DFT results

[r²SCAN] nickel monosilicide/4H-SiC(0001̄) stack: interface energy = 1.95 J/m²
[r²SCAN] Nb₂AlC/zinc oxide (0001) stack: interface energy = -2.31 J/m²
[r²SCAN] YIn/silicon(110) stack: interface energy = 0.00 J/m²
[r²SCAN] VIr/F-terminated diamond(110) stack: interface energy = -1.86 J/m²
[r²SCAN] vanadium diantimonide/gallium antimonide (001) stack: interface energy = 0.53 J/m²
[r²SCAN] Na on InP(110): interface energy = -0.60 J/m²
[r²SCAN] titanium disilicide/silicon(001) stack, with Hf segregated at the interface: interface energy = 1.22 J/m²
[r²SCAN] zirconium diboride/aluminum nitride (101̄0) stack: interface energy = 3.32 J/m²
[r²SCAN] Ni₃Sn₄/germanium(110) stack: interface energy = 0.72 J/m²
[r²SCAN] hafnium disilicide/silicon(110) stack, with Sr segregated at the interface: interface energy = 0.77 J/m²
[r²SCAN] nickel monoaluminide/SiGe(001) stack: interface energy = 1.13 J/m²
[r²SCAN] ScNi₂Ga/zinc oxide (0001) stack: interface energy = -1.35 J/m²